We ran LDA on Pb<sub>3</sub>ZnSTe<sub>2</sub>Se (Pm) and found that its enthalpy of formation is -0.38 eV atom⁻¹. We ran HSE06 on MgGa<sub>2</sub>HfO<sub>6</sub> (R3) (+1.2% strain applied along the [11-20] axis) and found that its calculated direct gap E<sub>g</sub>,dir is 5.412 eV. When Zn<sub>6</sub>S<sub>2</sub>Te<sub>3</sub>Se (Cm) is calculated with PBEsol, the enthalpy of formation is -0.53 eV atom⁻¹. When Rb<sub>2</sub>SiCl<sub>6</sub> (Fm-3m) is calculated with HSE06, the calculated direct gap E<sub>g</sub>,dir is 4.747 eV. When CrNi<sub>5</sub> (P4/mmm) is calculated with MACE-MPA-0 (machine-learned potential), the elastic stiffness constant C<sub>44</sub> is 130.3 GPa, the Poisson's ratio from the Hill-averaged bulk and shear moduli is 0.305, the v<sub>L</sub> (polycrystal) is 6.232 km s⁻¹, the polycrystalline shear wave velocity is 3.299 km s⁻¹ and the Θ<sub>D</sub> (elastic) is 494.2 K. We ran PET-MAD-S 1.6 (machine-learned potential) on TaV<sub>3</sub> (Fm-3m) and found that its min. optical phonon freq. at Γ (imag. as negative) is 177.3 1/cm. We ran PET-OMAD-S (machine-learned potential) on ordered In<sub>0.75</sub>Ga<sub>0.25</sub>S (Pm) and found that its incompressibility is 30 GPa. We ran r2SCAN on ordered ZnSe<sub>0.25</sub>Te<sub>0.75</sub> (R-3m) and found that its calculated energy band gap is 0.00 eV. When Ga<sub>4</sub>SnAs<sub>2</sub>Se (I-42m) is calculated with SevenNet-l3i5+D3(BJ) (machine-learned potential), the incompressibility is 61 GPa. We ran PBEsol on Sr<sub>3</sub>Ca<sub>3</sub>GeO<sub>8</sub> (C2/m) (biaxially strained by +3% in the (001) plane, cell otherwise fixed) and found that its min. optical phonon freq. at Γ (imag. as negative) is 56.45 1/cm, its direction-averaged optical dielectric constant is 3.713 and its direction-averaged n(0) is 1.927. When HfTi<sub>2</sub>V<sub>6</sub>Mn<sub>3</sub> (Immm) (-3.6% isotropic strain within the (001) plane) is calculated with PET-OMat-S (machine-learned potential), the min. optical phonon freq. at Γ (imag. as negative) is 131.2 1/cm. When ZnGePAs (R3m) (under an applied pressure of 4 GPa) is calculated with LDA (remark: without LO-TO splitting), the highest-frequency Γ mode without LO–TO splitting is 394 1/cm. When HfVSnS6 (R3) is calculated with rVV10 (remark: without LO-TO splitting), the highest-frequency Γ mode without LO–TO splitting is 340 1/cm. When CSi<sub>3</sub> (P-6m2) (biaxially strained by +2.25% in the (0001) plane, cell otherwise fixed) is calculated with PBEsol, the min. optical phonon freq. at Γ (imag. as negative) is 81.57 1/cm. When LiNaHgF6 (P312) is calculated with r2SCAN, the min. optical phonon freq. at Γ (imag. as negative) is -178.1 1/cm. We ran HSE06 on B4P3Sb (Amm2) (+0.75% uniaxial strain along [100]) and found that its calculated energy band gap is 1.15 eV.